Computed values

## [TeF3(OH)](aq), seesaw, singlet
ωB97M-V/SMD//B3LYP-D4 with no outer waters results
Te–F Wiberg bond index (min): 0.48
largest Te–F Wiberg bond order: 0.60
WBI(Te–OH): 0.83